Calculated properties

TASK predicts that an N vacancy near the interface of SiO2 on Si3N4 (0.3 Å into the amorphous Si3N4 from interface 2, at a site bonded to 3 Si) (remark: one site in one model; shallow levels aren't counted) has a stable charge with the Fermi level at the VBM of amorphous Si3N4 of 1 e and a stable charge with the Fermi level at the CBM of amorphous Si3N4 of -1 e.